First-principles data

| crystal | symmetry | method | ΔH_f [eV atom⁻¹] |
|---|---|---|---|
| C14H19NO4 | P-1 | r2SCAN+rVV10 | -0.18 |
| Ba6P3S | P21/c | r2SCAN+rVV10 | -1.35 |
| YCdInCl6 | P-31c, No. 163 | r2SCAN+rVV10 | -1.88 |
| CeIrGe3 | I4mm | r2SCAN | -0.73 |
| Pt3Cu2Al | Cmmm, No. 65 | r2SCAN | -0.57 |
| Ti6CoNi | I4/mmm, No. 139 | r2SCAN | -0.17 |
| NbTe3O9 | Cc, No. 9 | r2SCAN | -1.44 |
| Sc4AuC2 | Cmcm | r2SCAN | -0.64 |
| K2HgPu3O12 | C2/m | r2SCAN | -2.18 |
| Hf2CuIn | I4/mmm | r2SCAN | -0.20 |
| Zn2PuBr8 | C2/m, No. 12 | r2SCAN+rVV10 | -1.19 |
| Ti2MnFeIr2Al2 | P-4m2, No. 115 | r2SCAN | -0.75 |
| Ti3CoAl2C | Fd-3m, No. 227 | r2SCAN | -0.67 |
| ZrNb2Ga | Cmcm, No. 63 | r2SCAN | -0.36 |
| CsScGeCl6 | P312, No. 149 | r2SCAN+rVV10 | -1.96 |
| Ba8Ca3Nb5O24 | I4/mmm, No. 139 | r2SCAN | -3.17 |